Calculated properties

| Crystal | Space group | Case | Method | Remark | Result |
|---|---|---|---|---|---|
| Ti₂FeCu₉ | P4/mmm | - | GGA-PBEsol | - | density of states within about 0.4 eV of the Fermi energy 1.311 states/eV per atom; spin polarization near the Fermi level -21.39 %; maximum site-projected spin moment 2.674 μ_B |
| B7N3As2Sb2 | R3m | - | HSE | - | density of states within about 0.4 eV of the Fermi energy 0.064 states/eV per atom |
| Nb₄WCr₃N₄ | Amm2 | - | r2SCAN+rVV10 | - | density of states within about 0.4 eV of the Fermi energy 0.348 states/eV per atom |
| Co₂PtNi₉ | P4/mmm | - | v2-sregTM | - | density of states within about 0.4 eV of the Fermi energy 1.147 states/eV per atom; spin polarization near the Fermi level -66.51 %; maximum site-projected spin moment 1.780 μ_B |
| Ba₃Bi₂O₇ | I4/mmm | ε_biax = +3% in the (001) plane | HSE | - | density of states within about 0.4 eV of the Fermi energy 0.118 states/eV per atom |
| PtGe₄ | P3₁21 | - | HSE | - | density of states within about 0.4 eV of the Fermi energy 0.190 states/eV per atom |
| Pd₃Fe₇ | C2/m | spin polarization neglected | DFT-LDA | - | density of states within about 0.4 eV of the Fermi energy 1.903 states/eV per atom |
| Ni₅Cu₄Ge₂Sb | P3m1 | - | vdW-DF3-opt1 | doubtful: the cells may differ in a second way, such as a distortion that only some of them made, so their differences needn't come from the stated change | density of states within about 0.4 eV of the Fermi energy 0.490 states/eV per atom |
| In4Pd6SnPb | C2/m | -0.5% biaxial strain in the (100) plane | HSE | - | density of states within about 0.4 eV of the Fermi energy 0.244 states/eV per atom |
| Ru₆Cd₅P | Immm | - | r²SCAN | - | density of states within about 0.4 eV of the Fermi energy 0.796 states/eV per atom; spin polarization near the Fermi level -19.48 %; maximum site-projected spin moment 1.181 μ_B |
| Ru₂PdNiSiGe₃ | P1 | 17% unlike-species pairs, P1 ordering | r²SCAN | - | density of states within about 0.4 eV of the Fermi energy 0.323 states/eV per atom |
| VMoCu₁₄ | Imm2 | - | SOGGA | - | density of states within about 0.4 eV of the Fermi energy 0.623 states/eV per atom; spin polarization near the Fermi level 10.69 %; maximum site-projected spin moment 1.520 μ_B |
| TaW₂SnS₈ | P3m1 | uniaxially strained by +3% along [112̄0] | r2SCAN+rVV10 | - | density of states within about 0.4 eV of the Fermi energy 0.200 states/eV per atom |
| KRbLiHgF₆ | I4̄m2 | - | GGA-PBEsol | - | density of states within about 0.4 eV of the Fermi energy 0.453 states/eV per atom |
| Ge₃Si₂C | P3m1 | pressurized to 2 GPa | HSE | - | density of states within about 0.4 eV of the Fermi energy 0.059 states/eV per atom |
| L10 MnGa | P4/mmm | uniaxially strained by +2% along [110] | DFT-LDA | not the ground state | density of states within about 0.4 eV of the Fermi energy 1.249 states/eV per atom; maximum site-projected spin moment 2.740 μ_B |
| Ag₂ZnSnS₂Te₂ | Aem2 | - | DFT-LDA | - | density of states within about 0.4 eV of the Fermi energy 0.330 states/eV per atom |
| HfZr₃Pb₂As₂ | P3̄m1 | 17% unlike-species pairs, P3̄m1 ordering | GGA-PBEsol | - | density of states within about 0.4 eV of the Fermi energy 0.632 states/eV per atom; energy difference ΔE with respect to the P3m1 ordered configuration 0.029 meV per atom |
| MoPt₄S₆Se₄ | P3m1 | - | rSCAN | - | density of states within about 0.4 eV of the Fermi energy 0.235 states/eV per atom |
| IrPdNi₄Ge₄Si₂ | I4mm | ε_biax = +0.8% in the (100) plane | GGA-PBEsol | - | density of states within about 0.4 eV of the Fermi energy 0.485 states/eV per atom; strain energy per atom 1.411 meV per atom; mean biaxial stress (tension positive) 2.062 GPa |
| Hf₃Co₆B₃Si₂Ge | Fmm2 | (001) biaxial strain, ε_∥ = -2.25%, ε_⊥ = 0 | WC | - | density of states within about 0.4 eV of the Fermi energy 0.510 states/eV per atom |
| NiGe₂ (nickel digermanide) | Cmce | ε_biax = -1% in the (010) plane | r²SCAN | - | density of states within about 0.4 eV of the Fermi energy 0.347 states/eV per atom; mean biaxial stress (tension positive) -2.342 GPa |
| Ir6LiAl5 | Cmmm | +1% uniaxial strain along [001] | r²SCAN | - | density of states within about 0.4 eV of the Fermi energy 0.184 states/eV per atom; stress along the uniaxial loading direction (positive for tension) 3.340 GPa |
| Au₈InSn₂ | C2/m | - | DFT-LDA | - | density of states within about 0.4 eV of the Fermi energy 0.329 states/eV per atom |